DFT results

Task: estimate the r2SCAN result for tetragonal MoGa₅ (I4/m).
Answer: enthalpy of formation -0.10 eV per atom